First-principles data

GGA-PBE run on LaBiScAlO6 (I-4) (remark: doubtful: it includes the strain energy of another functional's geometry) finished: alloy formation enthalpy from the I4/m parent compounds La2ScAlO6 and Bi2ScAlO6 = -2.062 meV/atom